Within GGA-PBEsol, Ni$_{3}$In$_{2}$Bi$_{2}$ intermetallic (space group C2/m, #12) is found to have a DOS within ~0.2 eV of E$_{F}$ of 0.516 states/eV per atom. Within GGA-PBE, the (1 0 0) facet of CuZnAl$_{4}$ intermetallic (space group I422, #97) (6.2 Å film) is found to have a DOS within ~0.2 eV of E$_{F}$ of 0.265 states/eV per atom. C1 N3 Zr4 (space group C2/m, #12) was studied in r²SCAN, where its DOS within ~0.2 eV of E$_{F}$ equals 0.280 states/eV per atom. Within GGA-PBE, C2 Si1 W1 (space group P6$_{3}$mc, #186) is found to have a DOS within ~0.2 eV of E$_{F}$ of 0.359 states/eV per atom. Within GGA-PBE, Pr1 Sb1 Te1 (space group P4/nmm, #129) is found to have a DOS within ~0.2 eV of E$_{F}$ of 1.620 states/eV per atom, a spin polarization around the Fermi energy of 87.07 % and a maximum spin magnetic moment on a single atom of 1.928 μB. Within WC, the (0 1 0) facet of titanium silicide TiSi (space group Cmmm, #65) (10.5 Å film) is found to have a DOS within ~0.2 eV of E$_{F}$ of 0.744 states/eV per atom. Within GGA-PBEsol, a sheet of ZrSnSe2Te2 (space group Pm) (2 layers) is found to have a DOS within ~0.2 eV of E$_{F}$ of 0.270 states/eV per atom. Within r2SCAN+rVV10, hexagonal Pt$_{2}$Si(10-10) surface (22.5 Å film) is found to have a DOS within ~0.2 eV of E$_{F}$ of 0.214 states/eV per atom. A sheet of HfTiS2Se2 (space group Pm) (2 layers) was studied in LDA (remark: doubtful), where its DOS within ~0.2 eV of E$_{F}$ equals 0.108 states/eV per atom. Within GGA-PBE, the osmium cobalt antimonide OsCoSb$_{4}$ (space group P2/m, #10) (remark: doubtful) is found to have a DOS within ~0.2 eV of E$_{F}$ of 0.167 states/eV per atom. Within GGA-PBEsol, the (1 0 1) facet of strontium nickel germanide SrNi$_{2}$Ge$_{2}$ (space group I4/mmm, #139) (7.7 Å film) is found to have a DOS within ~0.2 eV of E$_{F}$ of 0.632 states/eV per atom. The (100) surface of Ni2Cu3 (space group C2/m) (7.2 Å film) was studied in LDA (remark: doubtful), where its DOS within ~0.2 eV of E$_{F}$ equals 1.017 states/eV per atom. The (1 0 1) facet of barium iron phosphide BaFe$_{2}$P$_{2}$ (space group I4/mmm, #139) (7.2 Å film) was studied in GGA-PBEsol (remark: doubtful), where its DOS within ~0.2 eV of E$_{F}$ equals 1.250 states/eV per atom. C11b Ti$_{2}$Pd(1 1 0) surface (4.4 Å film) was studied in GGA-PBE, where its DOS within ~0.2 eV of E$_{F}$ equals 1.805 states/eV per atom. The (11-20) surface of Ge4SiC3 (space group P3m1) (8.4 Å film) was studied in PW91, where its DOS within ~0.2 eV of E$_{F}$ equals 0.281 states/eV per atom. The (0 1 0) facet of LiBi$_{2}$ intermetallic (space group Cmcm, #63) (15.3 Å film) was studied in GGA-PBEsol, where its DOS within ~0.2 eV of E$_{F}$ equals 0.440 states/eV per atom. Within LDA, the (100) surface of RuO2 (space group P42/mnm) (11.2 Å film) is found to have a DOS within ~0.2 eV of E$_{F}$ of 0.591 states/eV per atom. Within rev-vdW-DF2, the hafnium zirconium titanium selenide HfZrTiSe$_{6}$ (space group R3, #146) (remark: doubtful) is found to have a DOS within ~0.2 eV of E$_{F}$ of 0.148 states/eV per atom. Within r²SCAN, PtNi$_{3}$Al$_{4}$ intermetallic (space group Cmmm, #65) is found to have a DOS within ~0.2 eV of E$_{F}$ of 0.355 states/eV per atom. Within GGA-PBE, the (1 0 0) facet of titanium platinum silicide TiPtSi$_{2}$ (space group Pmn2$_{1}$, #31) (6.1 Å film) is found to have a DOS within ~0.2 eV of E$_{F}$ of 0.627 states/eV per atom. Within GGA-PBEsol, the (1 0 0) facet of Rh$_{2}$Sn intermetallic (space group Pnma, #62) (5.5 Å film) is found to have a DOS within ~0.2 eV of E$_{F}$ of 1.286 states/eV per atom. Ge1 Si3 Ti1 V1(1 0 0) surface (space group C2, #5) (8.2 Å film) was studied in GGA-PBEsol, where its DOS within ~0.2 eV of E$_{F}$ equals 0.638 states/eV per atom. Within PW91, FeSi-type PtAl is found to have a DOS within ~0.2 eV of E$_{F}$ of 0.167 states/eV per atom. Within r²SCAN, the (1 1 1) facet of VPt$_{3}$ intermetallic (space group Pm-3m, #221) (9.0 Å film) is found to have a DOS within ~0.2 eV of E$_{F}$ of 1.038 states/eV per atom, a spin polarization around the Fermi energy of 38.69 % and a maximum spin magnetic moment on a single atom of 1.780 μB.